First-principles data

compound; system; functional; remark; EV(doped) − EV(undoped) with the host cores aligned [eV]; valence-band-edge spectral weight after doping [%]; Pb character at the top of the valence band [%]
crystalline InGaZnO4 (R3m) at a substitutional Pb doping level of 3.1×10²¹/cm³ (Ga-site fraction 25%); Ga and Zn on separate crystal planes, periodically arranged neutral dopants, cell fixed to the undoped r2SCAN one, spin-orbit interaction omitted; HSE06 on r2SCAN geometries; "not checked against measurements; its carriers are neither clearly free nor bound"; -0.006; 91; 0.2